Formula	Symmetry	Method	Result
EuCmO4	R-3m	DFT (r2SCAN)	size of the spin moment per europium atom with spin-orbit interaction included 5.90 μ_B; magnitude of the Cm spin magnetic moment with spin-orbit coupling 5.28 μ_B; size of the spin moment per oxygen atom with spin-orbit interaction included 0.27 μ_B; total spin moment M_spin with spin–orbit coupling (SOC) 10.82 μB per formula unit
lithium bismuth iridium oxide (Li2BiIrO6)	R3	DFT (r2SCAN)	size of the spin moment per iridium atom with spin-orbit interaction included 0.76 μ_B; size of the spin moment per oxygen atom with spin-orbit interaction included 0.11 μ_B; total spin moment M_spin with spin–orbit coupling (SOC) 1.81 μB per formula unit
Fe-Pd-Pt compound Fe3Pd2Pt	Cmmm	DFT (r2SCAN)	size of the spin moment per iron atom with spin-orbit interaction included 3.26 μ_B; size of the spin moment per palladium atom with spin-orbit interaction included 0.38 μ_B; size of the spin moment per platinum atom with spin-orbit interaction included 0.42 μ_B; total spin moment M_spin with spin–orbit coupling (SOC) 10.54 μB per formula unit
NaLi2PuBr8	P-1	r²SCAN+rVV10	size of the spin moment per plutonium atom with spin-orbit interaction included 3.33 μ_B
TiTaPt6	P4/mmm	DFT (r2SCAN)	size of the spin moment per titanium atom with spin-orbit interaction included 0.48 μ_B
Ba-Y-Bi compound BaYBi	I4/mmm	r²SCAN+rVV10	size of the spin moment per yttrium atom with spin-orbit interaction included 0.42 μ_B; total spin moment M_spin with spin–orbit coupling (SOC) 1.05 μB per formula unit
La-Co-Al-Sn compound La3CoAl3Sn2	P-62m	DFT (r2SCAN)	size of the spin moment per cobalt atom with spin-orbit interaction included 1.21 μ_B
Hf-Ta-Fe compound HfTa2Fe3	P4/mmm	DFT (r2SCAN)	size of the spin moment per hafnium atom with spin-orbit interaction included 0.24 μ_B; total spin moment M_spin with spin–orbit coupling (SOC) 1.20 μB per formula unit